Simulation summary

Formula; Case; Theory; Remark; Bond length I-Si [Å]; Bond length I-Ti (to the surface) [Å]; Height above the adsorbate-free surface's top heavy atom [Å]
bare (101) surface of anatase TiO₂; "I atom (bonded to Si, and to Ti of the surface; one of 2 alike) of intact adsorbed SiH2I2, surface coverage 0.86 nm⁻²"; r2SCAN+rVV10; at best metastable, as a reacted form is lower; 2.45; 3.28; 2.2